When the (111) surface plane of Mg$_2$Si (magnesium silicide) (No. 225) (18.3 Å thick film) is calculated with PBE, the electron affinity (EA) is 2.62 eV.

When an atomically thin sheet of Mo$_2$SeS$_3$ (No. 8) (2 monolayers) is calculated with PBE (remark: doubtful), the electron affinity (EA) is 4.17 eV.

When the (001) surface plane of rock-salt scandium mononitride (15.8 Å thick film) is calculated with HSE03, the electron affinity (EA) is 3.25 eV.

Experimentally, SiO2 (amorphous) has an electron affinity of 0.9 eV (300 K, approximate). When the (100) surface plane of alpha-cristobalite silicon dioxide (5.0 Å thick film) is calculated with r²SCAN+rVV10, the electron affinity (EA) is 2.27 eV.